DFT results

## reaction Ru(cod)(CO)3* → Ru(cyclo[CCH2CH2CHCHCH2CH2CH])(CO)3* + H* on Ru(0001) precovered with 1.3 cod per nm², 1.59 nm² cell, cod: 1,5-cyclooctadiene
harmonic transition-state theory on RPBE//rev-vdW-DF2 results
remark: only an estimate, as no saddle converged; may be too fast, as any rise to the separated fragments isn't counted
log10(reaction probability per collision from the gas) at 300 °C, site blocking by the layer ignored: -5.0

## step HCOOH* → COOH* + H* on hfac-precovered Ir(111) (1.9 hfac/nm²), 1.61 nm² cell, hfac: hexafluoroacetylacetonate
harmonic transition-state theory on RPBE//rev-vdW-DF2 results
remark: any barrier to entering the layer is left out
log10(reaction probability per collision from the gas) at 300 °C, site blocking by the layer ignored: -13.4

## reaction Mo(C6H6)2* → Mo(cyclo[CCHCHCHCHCH])(C6H6)* + H* on the (321) surface of Mo precovered with 10.8 NH per square nanometre, periodic surface cell of 1.67 square nanometres
harmonic transition-state theory on rev-vdW-DF2 results
remark: this method missed its lab check on clean surfaces' barriers; may be too fast, as any rise to the separated fragments isn't counted
log10(reaction probability per collision from the gas) at 300 °C, site blocking by the layer ignored: -3.9

## Rh(CH2CHCH2)(CO)2* → Rh(CO)2* + CH2CHCH2* on NH-precovered Rh(111) (6.0 NH/nm²), periodic surface cell of 1.01 square nanometres
harmonic transition-state theory on rev-vdW-DF2 results
remark: this method missed its lab check on clean surfaces' barriers; the barrier may be too high, as the path starts above the reactants' lowest state; the layer rearranges into a higher form than its reference, and a lower one may exist; DFT didn't follow the whole path; may be too fast, as any rise to the separated fragments isn't counted
log10(reaction probability per collision from the gas) at 300 °C, site blocking by the layer ignored: 0.0